Simulation summary

Within r2SCAN, a C_{O} center in α-quartz silicon dioxide (P3221, No. 154) (charge -2, C1 symmetry, local vibrational mode: the only one, in a phonon gap) is found to have a kinetic energy distribution (KED) fraction for the C atom in the defect of 0.49, a fractional contribution to the mode kinetic energy from an O atom in the neighbourhood of the defect of 0.17, a kinetic energy distribution (KED) fraction for one silicon atom 1.78 Å from the defect's carbon of 0.07, a fractional contribution to the mode kinetic energy from a Si atom in the neighbourhood of the defect of 0.06, a kinetic energy distribution (KED) fraction for one silicon atom 1.76 Å from the defect's carbon of 0.04 and a kinetic energy distribution (KED) fraction for one silicon atom 1.75 Å from the defect's carbon of 0.03.

The Mg_{Si}–O_{i} complex in 4H-carborundum (P63mc, No. 186) (4H polytype, charge 0, Cs symmetry, local vibrational mode: the only one, mainly a stretch of C-O) was studied in r2SCAN, where its kinetic energy distribution (KED) fraction for one carbon atom 1.32 Å from the defect's oxygen equals 0.55, its kinetic energy distribution (KED) fraction for the O atom in the defect equals 0.43 and its inclination to the c axis of the motion of the oxygen atom in the defect equals 33 °.